Within hybrid DFT (HSE06), monoclinic NaLiAu$_{2}$F$_{8}$ (sodium lithium gold fluoride) (C2/m, no. 12) (remark: doubtful: it includes the strain energy of another functional's geometry) is found to have an energy relative to the composition-weighted average of LiAuF$_{4}$ and NaAuF$_{4}$ in their C2/m forms of 5.182 meV per atom.